InGaZnO4 in the amorphous state, O atom (bonded to 3 Zn; to 4 Zn without the defect; 1.79 Å from the defect) at an O vacancy (charge +2; the missing O was bonded to 1 Ga and 2 Zn; nearest metals Zn at 1.9 Å, Ga at 2.1 Å, Zn at 2.6 Å, Zn at 2.8 Å and Zn at 3.3 Å) | HSE06 on r2SCAN geometries (remark: such values missed their lab check; a learned potential made the glass) | electric quadrupole coupling constant C_Q of the O-17 nucleus 3.71 MHz
Mo(CO)6 adsorbed on the α-quartz SiO2 (0001) surface (9.7 geminal silanols nm⁻²), molecular adsorption, coverage 0.70 nm⁻² | r2SCAN+rVV10 | shortest nonbonded O···Si distance between adsorbate O and surface Si 3.44 Å
(0001)-oriented LaF3 surface, reaction La* + 3 F* + 2 NMe3(g) → La vacancy + LaF3(NMe3)2(g) at a top La atom (originally bonded to 9 F), A = 1.33 nm² per surface cell | ωB97M-V//r2SCAN+rVV10 (remark: not checked against measurements) | overall reaction energy per atom removed 4.39 eV
Mo(CH3)F4(ads) → MoF4(ads) + CH3(ads) on Mo(110) | optB88-vdW//rev-vdW-DF2 (remark: the same calculation in rev-vdW-DF2 missed its lab check) | forward activation barrier from the adsorbed reactant 0.61 eV